We ran HSE06 ΔSCF on r²SCAN geometries on Si on Al's site in α-Al2O3 (space group R-3c) (charge -1, atom: Al with 6 O at 1.99 to 2.05 Å and 1 Si at 2.35 Å, 2.3 Å from the defect) (remark: such values missed their lab check, which had only other elements) and found that its ΔBE(Al 2p) vs. defect-free bulk is -0.70 eV.

When an Ag atom occupying an Al lattice site (AgAl) in wurtzite aluminium nitride (space group No. 186) (charge -2, atom: Al with 4 N at 1.80 to 1.91 Å, 3.1 Å from the defect) is calculated with PBEsol ΔSCF on r²SCAN geometries (remark: such values missed their lab check, which had only other elements), the ΔBE(Al 2p) vs. defect-free bulk is -1.17 eV.

When an Al atom (bonded to 4 O at 1.73 to 1.85 Å; 2.0 Å from the defect's centre; 1.4 Å into the amorphous Al2O3 from the interface) at an O vacancy (charge +2; 0.5 Å into the amorphous Al2O3 from the interface) in a stack of all-amorphous HfO2-on-Al2O3 stack is calculated with HSE06 ΔSCF (remark: atoms' shifts narrowly missed their lab check; one small model of the interface; includes a wider rearrangement of the stack; the frozen core made Al's shifts 12% off in test molecules), the Al 2p BE shift (reference: mean peak position inside the amorphous Al2O3, defect absent) is 0.89 eV.

When an Al atom (bonded to 4 O at 1.69 to 1.99 Å; 3.2 Å from the defect's centre; 1.2 Å into the amorphous Al2O3 from the interface) at an O vacancy with added 2 H (charge +4; 0.3 Å into the amorphous In3GaZn2O8 from the interface) in a stack of all-amorphous Al2O3-on-In3GaZn2O8 stack is calculated with PBEsol ΔSCF on HSE06 geometries (remark: atoms' shifts narrowly missed their lab check; one small model of the interface; includes a wider rearrangement of the stack; the passivant doesn't stay bonded at the defect; a lower structure may be missing; the frozen core made Al's shifts 12% off in test molecules), the Al 2p BE shift (reference: mean peak position inside the amorphous Al2O3, defect absent) is 1.15 eV, the initial-state Al 2p CLS vs. the mean line of the defect-free a-Al2O3 interior is 1.17 eV and the final-state relaxation component of the aluminum 2p photoemission shift from the average line inside the amorphous Al2O3 before the defect is introduced is -0.02 eV.